{"compound": "clean (100) surface of silicon with buckled dimers in a p(2×2) arrangement", "system": "one impact of a neutral 25 eV H atom, arriving at 90° to the surface plane, directed at a point 0.1 Å from the highest silicon atom, line of approach 0.10 Å from top Si and 1.82 Å from Si 1.4 Å down from the top, target at 0 K, depths beneath the host's outermost atom, negative toward the vacuum", "method": "r2SCAN molecular dynamics", "remark": "the pseudopotentials make the closest collision's repulsion too low; one trajectory, not a mean", "slab kinetic energy at 5.4 fs [eV]": 3.65, "slab kinetic energy at 6.4 fs [eV]": 3.57, "slab kinetic energy at 7.3 fs [eV]": 3.49, "slab kinetic energy at 49.8 fs [eV]": 2.08, "slab kinetic energy at 91.8 fs [eV]": 1.47}
{"compound": "reaction Ni(tmeda)Cl2* + SiI3* → Ni(tmeda)Cl* + SiClI3* on Si-terminated NiSi2(111)", "system": "tmeda: tetramethylethylenediamine", "method": "RPBE//rev-vdW-DF2", "remark": "this method puts whole depositions too far uphill", "reaction energy for separately adsorbed reactants and products [eV]": -0.34}
{"compound": "reaction Rh(acac)(CO)2* → Rh(CO)2* + acac* on Si-terminated MnP-type RhSi(011) (axes b < a < c)", "system": "acac: acetylacetonate", "method": "r2SCAN+rVV10//rev-vdW-DF2", "remark": "the same calculation in rev-vdW-DF2 missed its lab check", "E_a from the adsorbed reactant [eV]": 0.17, "energy of the activated complex relative to the reactant in the gas phase [eV]": -3.12}
{"compound": "amorphous InGaZnO4", "system": "H atom (neighbours Zn at 1.74 Å (which has 3 O), In at 1.89 Å (4 O); nearest O at 2.75 and 2.80 Å) at an O vacancy holding two H (charge +2; as one H on metal and a hydroxyl; the missing O was bonded to 2 In, 1 Ga and 1 Zn; nearest metals In at 2.0 Å, Zn at 2.1 Å, Ga at 2.3 Å, In at 2.8 Å and Zn at 3.2 Å)", "method": "HSE06 on r2SCAN geometries", "remark": "such values missed their lab check, which had only other elements; a learned potential made the glass", "²H NMR quadrupolar coupling parameter C_Q [MHz]": 0.050, "electric-field-gradient (EFG) asymmetry η": 0.50}
{"compound": "anatase TiO2 with 1 Si for Ti in 8 formula units", "system": "(001) film at 0% biaxial strain, space group P-42m, the ideal anatase cell's axes a ≤ b", "method": "r2SCAN+rVV10", "remark": "this method missed its lab check; r2SCAN+rVV10 missed a lab check of how strain shifts anatase's soft mode", "a-axis soft-mode frequency [cm⁻¹]": 273, "soft TO mode frequency for E ∥ b [cm⁻¹]": 273, "soft phonon frequency for polarization along c [cm⁻¹]": 241, "a-axis soft-mode contribution normalized to the a-axis ionic dielectric constant": 0.31, "ratio of the soft-mode dielectric strength to the ionic permittivity along b": 0.31, "fractional soft-mode contribution to ε_ion along c": 0.11}
{"compound": "gaseous PdF4⁺", "system": "doublet, in loosely held pieces, cation of: palladium tetrafluoride", "method": "ωB97X-D3(BJ)", "remark": "a ground state's spin is unsure", "zero-point energy E_ZP [eV]": 0.206, "smallest harmonic wavenumber [cm⁻¹]": 36, "max. harmonic vib. freq. [cm⁻¹]": 1076}
{"compound": "isolated neutral Si–Ti atom pair", "system": "minimum-energy electronic state among those found", "method": "scalar-relativistic r2SCAN", "highest occupied one-electron energy level at an internuclear separation of 0.45 Å [eV]": -3.85, "highest occupied one-electron energy level at an internuclear separation of 0.5 Å [eV]": -4.25, "highest occupied one-electron energy level at an internuclear separation of 0.6 Å [eV]": -4.72, "highest occupied one-electron energy level at an internuclear separation of 0.7 Å [eV]": -4.51, "highest occupied one-electron energy level at an internuclear separation of 0.8 Å [eV]": -3.92, "highest occupied one-electron energy level at an internuclear separation of 0.9 Å [eV]": -3.58}
{"compound": "a free-standing (101) film of 5 cation layers cut from tetragonal (P42/nmc) HfO2", "system": "indexed on a 3.6 × 3.6 × 5.2 Å cell, with 5 H2O taken up on each face per 45 Å² cell", "method": "one-shot HSE06 on r2SCAN+rVV10 orbitals and geometries", "remark": "this method missed its lab check; it may have no barrier to the lower form; some molecules are loosely bound and turn easily; sensitive to the arrangement of H; only metastable; the k-mesh can miss a band edge", "ionization energy from the bulk VBM averaged over both surfaces [eV]": 7.80}
{"compound": "the reaction MoF5* + SiCl3* → MoF4* + SiCl3F* on Si-terminated hexagonal MoSi2(10-11)", "method": "optB88-vdW//rev-vdW-DF2", "remark": "the same calculation in rev-vdW-DF2 missed its lab check; the surface itself rearranges; further bonds break past the saddle", "reaction barrier referenced to the separately adsorbed reactants [eV]": 1.46}
{"compound": "the aqueous oxidation of the Ge-Ge bond of Ge(GeH3)2(OH)-GeH3 (a cluster model of germanium) by H2O2", "system": "3 further explicit waters, etchant at 1 mol/L, one-step oxidation", "method": "B3LYP-D4/C-PCM", "remark": "this method missed its lab check; B3LYP-D4 and ωB97M-V disagree, so the saddle may be misplaced; ωB97M-V's barriers for Ge and SiGe are far above those from measured etch rates", "Gibbs energy change at 25 °C on going from the structure at the foot of the ωB97M-V barrier to the one at its top [kJ/mol]": 124.9}
{"compound": "dissociative electron attachment to gas-phase RuF(NH2) yielding Ru(NH2)⁻ + F", "method": "B2GP-PLYP-D3(BJ)//ωB97X-D3(BJ)", "remark": "not checked against measurements; a ground state's spin is unsure", "thermodynamic threshold energy at 0 K [eV]": 4.30}
{"compound": "missing O atom at the (100) 180° domain wall of ferroelectric orthorhombic ZrO2 (space group Pca2₁)", "system": "with the tetragonal pattern reversed and the polar layers in register, charge 0, defect at (0.25, 0.75, 0.25) of the non-polar parent's cell, 3-fold O site, one defect per 51 Å² of wall, wall moving with oxygen crossing the cation plane", "method": "HSE06 on r2SCAN+rVV10 geometries", "remark": "not checked against measurements; the wall slides freely from some places", "overall migration barrier of the domain wall past the defect in the easier direction [eV]": 0.442, "overall migration barrier of the domain wall past the defect in the harder direction [eV]": 0.478}